HSE06@PBE run on GeSi5N8 (#6), -0.8% uniaxial strain along [100] finished: calculated minimum direct band gap = 5.627 eV
HSE06 run on ScTaO4 (#65), -2% biaxial strain in the (100) plane finished: calculated minimum direct band gap = 4.093 eV
mBJ run on Zn2SnGeO6 (#146) finished: calculated minimum direct band gap = 2.891 eV
PBEsol run on CdZn4S4Se (R3m), -1.2% uniaxial strain along [11-20] finished: calculated minimum direct band gap = 1.341 eV